First-principles data

A metal with a share of the trapped electrons at interstitial H (charge -1; with two electrons trapped on metals) in amorphous Ga-Zn-O with Ga:Zn = 1:5 was studied in HSE06 on r2SCAN geometries (remark: such values missed their lab check; a learned potential made the glass; most sites may ionize in a larger cell; most sites include a lasting rearrangement of the glass; most sites are probably less stable than at charge +1), where its site-averaged magnitude of the ⁶⁷Zn NMR quadrupolar coupling C_Q (42 such Zn sites) equals 26.0 MHz, its minimum absolute nuclear quadrupole coupling constant C_Q of zinc-67 among 42 sites where that atom is zinc equals 6.1 MHz, its maximum absolute nuclear quadrupole coupling constant C_Q of zinc-67 among 42 sites where that atom is zinc equals 44.4 MHz, its standard deviation (1σ) of the magnitude of the ⁶⁷Zn quadrupolar coupling constant C_Q over 42 Zn sites equals 9.7 MHz, its mean ⁶⁷Zn abs(C_Q), 9 sites bonded to 2 O equals 40.1 MHz and its mean ⁶⁷Zn abs(C_Q), 33 sites bonded to 3 O equals 22.1 MHz.